Simulation summary

crystal & space group & theory & calculated minimum direct energy gap [eV] \\
\hline
Zn$_{2}$HgCl$_{6}$ & C2/m & HSE06 hybrid DFT & 3.48 \\
SbSCl & Pm & HSE06 hybrid DFT & 2.70 \\